First-principles data

When DyPdZn (#189) is calculated with phonons alone in r2SCAN, at 300 K, the mean free path of conduction electrons at 300 K with the r2SCAN meta-GGA is 3.3 nm. We ran r2SCAN+rVV10 on Fe3Co7 (C2/m) and found that its largest site-resolved magnetic moment is 3.00 μB, its magnetization is 2.30 T, its abs(P(E_F)) is 62 % and its energy gain of the FM state over the most stable alternative spin configuration is 162 meV per magnetic atom. In the lab, Fe3Co7 (Im-3m) shows a saturation magnetisation of 1.933 T (298 K). We ran r2SCAN+rVV10 on HgZnPb2Sb4 (I-4) and found that its shear modulus is 17 GPa and its Young's modulus is 46 GPa. When Sc₅SiTe₄ (#87) is calculated with r2SCAN+rVV10 (remark: the magnetic order is undecided), the net magnetic moment μ is 0.07 μB per atom.